Computed values

orthorhombic CrPd$_{3}$ [No. 69], $\mathrm{Vac_{Pd}}$ (q = 0) (site 1 of 3), 32-atom simulation cell by PBEsol+DMFT → largest lasting magnetic moment of any d shell in the paramagnetic regime 4.301 Bohr magnetons, instantaneous d-shell moment (maximum over sites) 4.395 Bohr magnetons